optB86b-vdW gives a (010)-oriented BaCClNS surface (P2<sub>1</sub>/m) (11.4 Å slab) an electron affinity χ of 1.84 eV. LDA predicts that B6N3AsP2 (P31m) has a calculated band gap of 0.23 eV. PBE predicts that a (0001)-oriented CdMg<sub>3</sub> surface (P6<sub>3</sub>/mmc) (10.2 Å slab) has a near-Fermi-level density of states (DOS, window half-width ≈ 0.2 eV) of 0.467 states/eV per atom. r²SCAN predicts that a (11-20)-oriented C<sub>2</sub>NbTa surface (P-6m2) (4.5 Å slab) (remark: doubtful: it includes the strain energy of another functional's geometry) has a specific surface energy of 2.66 J/m^2.